Computed values

compound	system	method	remark	lower limit of log10 of the uptake rate on Cu(111) over that on chlorinated Si3N4 (150 °C)	lower limit of log10 of the uptake rate on Cu(111) over that on chlorinated Si3N4 (250 °C)	lower limit of log10 of the uptake rate on Cu(111) over that on chlorinated Si3N4 (350 °C)	upper limit of log10 of the uptake rate on Cu(111) over that on chlorinated Si3N4 (150 °C)	upper limit of log10 of the uptake rate on Cu(111) over that on chlorinated Si3N4 (250 °C)	upper limit of log10 of the uptake rate on Cu(111) over that on chlorinated Si3N4 (350 °C)
bare Cu(111) versus β-Si3N4(0001) with 6.0 Cl and 6.0 NH per nm²	initial uptake of HfCl4 with no inhibitor, precursor at 10 Pa	transition-state theory on rev-vdW-DF2//r2SCAN+rVV10 (no better than guessing on published processes)	this method missed its lab check on sticking probabilities; first steps on ideal surfaces, not a film's selectivity; the limits are for a further step that takes 1 s or no time; this approach missed its lab check on selectivity; uptake on chlorinated Si3N4 may be too low	35.4	26.4	20.3	44.2	36.6	31.3